| crystal | case | method | remark | result |
|---|---|---|---|---|
| Si(100) 2×1 with both atoms of every dimer bearing one H | etch step H2O2(g) → H2O (near the surface, with no covalent bond to it) + O (on its neighbour Si and the site's own Si), with the surface's Si-Si (the named bond) parted (the first reaction of H2O2 near the Si-Si back bond of (*Si)2SiF2; once the site has reacted with 1 HF), surface area of 1.18 nm² per cell | rev-vdW-DF2//r2SCAN+rVV10 | r2SCAN+rVV10 missed its lab check on barriers; another bond may react more easily | forward activation barrier starting from the adsorbed reactant 0.37 eV; transition-state energy relative to the separated reactants 0.09 eV; reverse activation barrier, Ea,rev 5.31 eV; overall barrier height, max(Ej − Ei) for state j after state i 0.37 eV |
| SiOCH, modeled as methylated amorphous SiO2 with 2.8 Si-CH3 and 1.4 OH per nm² | reaction [C2H3O2]* + Ru(acac)3 → acac* + [C2H3O2]Ru(acac)2 (Ru(acac)3 = tris(acetylacetonato)ruthenium) at a full inhibitor layer of acetic acid (bound by AcOH + OH* → C2H3O2* + H2O; 0.7 per nm²), A = 1.45 nm² per cell | optB88-vdW//r2SCAN+rVV10 | not checked against measurements; a higher saddle may lie on the way; an unconfirmed saddle; crowded by its periodic images; one patch of a glass that a learned potential made; the slab may have a lower form | ETS − EIS, with the adsorbed state as initial state (IS) 2.50 eV |
| β-phase Si3N4 (0001) surface functionalized with NH2 at 6.0 groups/nm² and NH at 6.0 groups/nm² | etch step (*N)2SiF2 + HCOOH(g) → (*N)SiF2(OCHO) + *NH (HCOOH breaking the Si-N back bond; once the site has reacted with 1 HF; the site also has a dative bond to *NH2), simulation cell of 1.50 nm² | r2SCAN+rVV10 | this method missed its lab check on barriers | E(TS) − E(adsorbed reactants) 3.24 eV; transition-state energy relative to the separated reactants 2.37 eV |